Calculated properties

When Rb2PdAs2 [Cmcm] is calculated with PBEsol, the computed Eg is 0.65 eV.
We ran r2SCAN+D4 on Ag5Cu3 [P4/mmm] (+1.5% uniaxial strain along [110], other dimensions held) and found that its computed Eg is 0.00 eV.
We ran HSE06 on Ti6Nb3NiPd2 [Cmmm] (+1.12% shear strain between [100] and [001]) and found that its computed Eg is 0.00 eV.
When BeCd2Te3 [P3m1] (+1.2% biaxial strain in the (0001) plane) is calculated with GW (G₀W₀@r2SCAN), the computed Eg is 2.11 eV.
We ran HSE06 on Ag2CuPSe4 [I-4] and found that its computed Eg is 1.44 eV.
When W3Te4S2 [P1] is calculated with HSE06, the computed Eg is 1.33 eV.
When ordered Sc0.75In0.25N [I4/mmm] is calculated with evGW@r2SCAN, the computed Eg is 1.96 eV.
When CaSn2Sb [P4/mmm] (-4.5% biaxial strain in the (001) plane) is calculated with MS-B86bl, the computed Eg is 0.00 eV.
We ran r²SCAN on CaMgAgAuZn [C2221] and found that its computed Eg is 0.00 eV.
When silver aluminum diselenide [P3m1] is calculated with GLLB-SC, the computed Eg is 1.93 eV. In experiments on AgAlSe2 (chalcopyrite, I-42d), the band gap is 2.55 eV.
We ran PBEsol on BaInGa3 [I-4m2] (+1% biaxial strain in the (001) plane) and found that its computed Eg is 0.00 eV.
We ran r2SCAN+SOC on IrPtSn4 [P4/mmm] (+1.6% biaxial strain in the (001) plane) and found that its computed Eg is 0.00 eV.
We ran HSE06 on NaBiHf2O6 [Imm2] (+2% uniaxial strain along [001]) and found that its computed Eg is 4.38 eV.
When Hg2Mg4SeTe5 [P3m1] (-1.6% uniaxial strain along [11-20]) is calculated with GW (G₀W₀@r2SCAN), the computed Eg is 0.75 eV.
We ran HSE12s on Pd2CuGa [P4/mmm] and found that its computed Eg is 0.00 eV.
When B4PAsSb2 [Amm2] (+1.5% biaxial strain in the (010) plane) is calculated with B3LYP, the computed Eg is 1.94 eV.
When GaBP2 [R3m] (+3% biaxial strain in the (0001) plane, other dimensions held) is calculated with optPBE-vdW, the computed Eg is 0.91 eV.
When MgZnSi2SbP3 [P1] is calculated with GLLB-SC, the computed Eg is 1.82 eV.
When AgCuAl2Te4 [I-4] is calculated with HSE06, the computed Eg is 2.06 eV.
When PbGa2Te4 [Cccm] is calculated with DD-PBE0, the computed Eg is 1.08 eV.
We ran TASK on magnesium metasilicate ilmenite (+2.25% shear strain between [11-20] and [0001]) and found that its computed Eg is 8.84 eV. Experimentally, unstrained MgSiO3 (enstatite, Pbca) has a band gap of 8.8 eV (300 K, normal-incidence specular reflectance).
We ran r²SCAN on HfAgSi [P-6m2] and found that its computed Eg is 0.00 eV.
We ran GLLB-SC on ordered Mg0.5Zn0.5O [P4/nmm] (at 2 GPa) and found that its computed Eg is 3.99 eV. In the lab, Mg0.5Zn0.5O (alloy) shows a band gap of 4.5 eV (film, metastable solid solution).
We ran HSE06 on Mg6Cu2AuBi3 [Immm] and found that its computed Eg is 0.00 eV.